Computed values

bare Si(001)-2×1, band of the bend of GeH bonded to three Si (2 modes per cell) at the reacting site after the step SnH4(g) → SnH3* + H* (at neighbouring atoms of two dimers in one row (bare Ge and bare Ge)), 2.4 nm² cell by GGA-PBEsol (remark: the product may have lower forms) → intensity-weighted average harmonic wavenumber 540 cm⁻¹
α-quartz SiO2(0001) slab with geminal silanols at 9.7 per nm², band of the bend of OH bonded to Si (mixed with the rock of CH3 bonded to Si; the lower in wavenumber of 2 such; one mode per cell) at the reacting site after the step O-H* + SiMe3(NMe2) → O-SiMe3* + HNMe2, 1.4 nm² cell by GGA-PBEsol (remark: such values missed their lab check in r2SCAN+rVV10; the product may have lower forms) → harmonic frequency ω 833 cm⁻¹
clean (0001) surface of ruthenium, band of the skeletal bend at N bonded to two C and two Ru (mixed with the rock of CH3 bonded to N; symmetric Ru-N stretch of N bonded to two C and two Ru; the highest in wavenumber of 3 such; one mode per cell) at the reacting site before the step NMe2* → NMe* + CH3* (earlier: NMe2 is adsorbed alone), 1.0 nm² cell by GGA-PBEsol (remark: such values missed their lab check in r2SCAN+rVV10) → harmonic frequency ω 500 cm⁻¹
NH2/H-terminated GaN(10-10) (one NH2 on each surface Ga, one H on each surface N), band of the rock of NH2 bonded to Ga (4 modes per cell) at the reacting site before the step N-H* + HfCl4 → N-HfCl3* + HCl, 1.0 nm² cell by r2SCAN+rVV10 → intensity-weighted average harmonic wavenumber 847 cm⁻¹, vibrational wavenumber in the harmonic approximation with hydrogen exchanged for deuterium 622 cm⁻¹
(-111) facet of monoclinic HfO2 hydroxylated to 2.3 terminal and 2.3 bridging OH sites per nm², band of the Hf-O stretch of OH bonded to Hf and Ru (one mode per cell) at the reacting site after the step O-H* + Ru(EtCp)(dmpd) → O-Ru(EtCp)* + Hdmpd (dmpd = 2,4-dimethylpentadienyl), 1.3 nm² cell by rev-vdW-DF2 (remark: such values missed their lab check in r2SCAN+rVV10; the product may have lower forms) → harmonic frequency ω 506 cm⁻¹
Ir(111), with a quarter layer of O in fcc hollows (2×2), band of the bend of CH bonded to two C and Ru (the 5th highest in wavenumber of 6 such; 7 modes per cell) at the reacting site after the step Ru(EtCp)2 → C14H17Ru* + H* (Ru(EtCp)2 dissociates at a C-H bond of an ethyl's CH3), 1.0 nm² cell by GGA-PBEsol (remark: such values missed their lab check in r2SCAN+rVV10; the product may have lower forms) → intensity-weighted average harmonic wavenumber 841 cm⁻¹
clean (110) surface of molybdenum, band of the twist of NH2 bonded to Mo and N (mixed with the rock of NH2 bonded to Mo and N; one mode per cell) at the reacting site after the step N2H4 → NHNH2* + H* (N2H4 dissociates at a bond to H), 1.1 nm² cell by r2SCAN+rVV10 (remark: such values missed their lab check in r2SCAN+rVV10; the product may have lower forms) → harmonic frequency ω 1229 cm⁻¹, vibrational wavenumber in the harmonic approximation with hydrogen exchanged for deuterium 930 cm⁻¹
β-Si3N4(0001) with 6.0 NH2 and 6.0 NH per nm², band of the antisymmetric N-H stretch of weakly hydrogen-bonded NH2 bonded to Hf and Si (the higher in wavenumber of 2 such; one mode per cell) at the reacting site before the step N-HfCl(NH2)2* + NH3 → N-Hf(NH2)3* + HCl (earlier: HfCl4 binds at N-H and loses Cl as HCl, then NH3 replaces the grafted group's Cl with NH2, releasing HCl (twice)), 1.5 nm² cell by GGA-PBEsol (remark: such values missed their lab check in r2SCAN+rVV10) → harmonic frequency ω 3503 cm⁻¹
amorphous InGaZnO4 with 6.9 OH/nm², band of the Ga-O stretch of OH bonded to Ga and Mo (one mode per cell) at the reacting site before the step O-MoO2Cl* + H2O → O-MoO2(OH)* + HCl (earlier: MoO2Cl2 binds at O-H and loses Cl as HCl), 1.2 nm² cell by GGA-PBEsol (remark: such values missed their lab check in r2SCAN+rVV10; one small patch, and a learned potential made the glass) → harmonic frequency ω 568 cm⁻¹
(0001)-oriented α-Al2O3 with a hydroxylated surface (15.3 bridging OH sites/nm²), band of the O-H stretch of OH bonded to two Al (the lower in wavenumber of 2 such; 3 modes per cell) at the reacting site before the step Ru(dmbd)(CO)3 → Ru(dmbd)(CO)2* + CO (dmbd = 2,3-dimethylbutadiene), 1.4 nm² cell by r2SCAN+rVV10 (remark: such values missed their lab check in r2SCAN+rVV10) → intensity-weighted average harmonic wavenumber 3806 cm⁻¹, anharmonic vibrational frequency in the Morse approximation 3619 cm⁻¹, vibrational wavenumber in the harmonic approximation with hydrogen exchanged for deuterium 2769 cm⁻¹
hydroxylated h-La2O3(0001) (10.0 OH nm⁻²), band of the O-H stretch of OH bonded to three La (one mode per cell) at the reacting site after the step O-H* + HfCl4 → O-HfCl3* + HCl, 1.2 nm² cell by r2SCAN+rVV10 (remark: such values missed their lab check in r2SCAN+rVV10; one of several forms of this termination; the product may have lower forms) → harmonic frequency ω 3763 cm⁻¹, anharmonic vibrational frequency in the Morse approximation 3572 cm⁻¹, vibrational wavenumber in the harmonic approximation with hydrogen exchanged for deuterium 2740 cm⁻¹
clean (111) surface of rhodium, band of the skeletal bend at CH bonded to two C and Rh (mixed with the antisymmetric Rh-C stretch of CH bonded to two C and Rh; Rh-C stretch of CH bonded to two C and Rh; the 3rd highest in wavenumber of 3 such; one mode per cell) at the reacting site after the step RuCp2 → Ru(C5H5)* + C5H5*, 1.0 nm² cell by GGA-PBEsol (remark: such values missed their lab check in r2SCAN+rVV10; the product may have lower forms) → harmonic frequency ω 412 cm⁻¹
hafnon (hafnium(IV) silicate), B_Si–Si_Hf, charge -2, Cs symmetry, local vibrational mode: the 2nd highest of 3, mostly of atoms other than the defect's B, in a phonon gap by r²SCAN (remark: its lab check passed, but had no case like this) → harmonic frequency ω 807 cm⁻¹, harmonic LVM frequency for ¹⁰B instead of ¹¹B at the defect B site 807 cm⁻¹
zincblende indium monophosphide (F-43m), Be_In–O_P, charge 0, C3v symmetry, local vibrational mode: the 2nd highest of 8, 2-fold degenerate by r²SCAN → harmonic frequency ω 411 cm⁻¹, harmonic vibrational frequency (64-site supercell, single k-point) 416 cm⁻¹, ω_harm (¹⁶O→¹⁸O at defect O) 390 cm⁻¹
hydroxylated (0001) surface of wurtzite ZnO with 5.6 bridging OH groups per nm², band of the Mo-O stretch of OH bonded to Mo and Zn (mixed with the skeletal bend at Zn bonded to four O; one mode per cell) at the reacting site after the step O-H* + MoO2Cl2 → O-MoO2Cl* + HCl, 1.1 nm² cell by r2SCAN+rVV10 (remark: such values missed their lab check in r2SCAN+rVV10; the slab has an unscreened polarization field; the product may have lower forms) → harmonic frequency ω 484 cm⁻¹